DFT results

We ran DFT (r2SCAN) on B on Ga's site next to Mg on Ga's site in wurtzite GaN (space group P63mc) (charge -1, C1 symmetry, local vibrational mode: the 3rd highest of 8) (remark: may lie within the host's longitudinal optical band) and found that its kinetic energy distribution (KED) fraction for the B atom in the defect is 0.26, its fraction of the mode's kinetic energy on one N atom 1.71 Å from the defect B atom is 0.12, its fraction of the mode's kinetic energy on one N atom 1.69 Å from the defect B atom is 0.10, its fraction of the mode's kinetic energy on a nearby N atom (larger contribution of 2 such atoms) is 0.09, its fraction of the mode's kinetic energy on one N atom 1.59 Å from the defect B atom is 0.07 and its fractional contribution of a nearby nitrogen atom to the kinetic energy of the mode (lesser of 2 such contributions) is 0.03.